Sc₃As₂Se (C2/m), Immm ordering
functional: GGA-PBEsol
volume per atom: 19.8 Å3/atom

MgCd₃Se₃Te (Amm2), in the MgZn₃Se₃Te lattice
functional: r²SCAN
remark: doubtful: a control may not isolate what it is meant to, or may not be quite as described
computed band gap: 1.33 eV